Computed values

DFT (r2SCAN) gives a substitutional S impurity at the P site (SP) (site 2 of 3) in orthorhombic Al2In4P3As3 (space group Pmm2) (substituted fraction x = 1/6) a lattice constant a of 4.169 Å, a lattice constant b of 4.153 Å, a lattice constant c of 17.57 Å, a mean distance from the doped site to its 4 nearest neighbours of 2.553 Å and a change in volume per atom of 0.897 %.

DFT (r2SCAN) gives tetragonal Ga2Zn3Ge3N8 (space group P-4) a lattice constant a of 4.532 Å and a lattice constant c of 8.858 Å.

DFT (r2SCAN) gives a substitutional Se impurity at the Li site (SeLi) in ilmenite NbLiO3 (substituted fraction x = 1/8) a lattice constant a of 5.274 Å, a lattice constant c of 14.46 Å, a mean distance from the doped site to its 6 nearest neighbours of 2.575 Å and a change in volume per atom of 4.217 %.

DFT (r2SCAN) gives a substitutional Ge impurity at the Au site (GeAu) in cubic CuAu3 (space group Pm-3m) (substituted fraction x = 1/24) a lattice constant a of 4.010 Å, a mean distance from the doped site to its 12 nearest neighbours of 2.827 Å and a change in volume per atom of -0.145 %.

DFT (r2SCAN) gives a substitutional Co impurity at the Ni site (CoNi) in hexagonal NiMg5 (space group P-62m) (substituted fraction x = 1/6) a lattice constant a of 5.246 Å, a lattice constant c of 4.786 Å, a mean distance from the doped site to its 12 nearest neighbours of 2.980 Å and a change in volume per atom of 0.407 %.

DFT-PBEsol predicts that filled skutterudite Ru4PrAs12 has a lattice constant a of 8.480 Å. In experiments on it, a = 8.496 Å (filled skutterudite).

DFT (r2SCAN) predicts that Y2ZnAl (space group Fm-3m) has a lattice constant a of 7.183 Å.

DFT (r2SCAN) gives tetragonal SnInAg5 (space group P4/mmm) a lattice constant a of 4.185 Å and a lattice constant c of 8.058 Å.

DFT (r2SCAN) predicts that hexagonal CdBaOSe (space group P6_3mc) has a lattice constant a of 4.308 Å and a lattice constant c of 12.67 Å.

DFT (r2SCAN) gives trigonal Cu2MgCaP2 (space group P-3m1) a lattice constant a of 3.963 Å, a lattice constant c of 7.362 Å, a density of 4.204 g/cm³, a mean distance to the nearest neighbour of 2.492 Å and a shortest distance between two atoms of 2.294 Å.

DFT-PBEsol predicts that orthorhombic Bi2MgEu (space group Fmmm) has a lattice constant a of 6.471 Å, a lattice constant b of 6.472 Å, a lattice constant c of 21.94 Å, a density of 8.591 g/cm³, a mean distance to the nearest neighbour of 3.153 Å and a mean distance from Eu to its 12 nearest neighbours of 3.520 Å.

DFT (r2SCAN) predicts that monoclinic AlCu3Ag2 (space group P2/m) has a lattice constant a of 4.509 Å, a lattice constant b of 2.807 Å, a lattice constant c of 6.690 Å, a density of 8.611 g/cm³, a mean distance to the nearest neighbour of 2.570 Å and a β of the conventional cell of 99.28 °.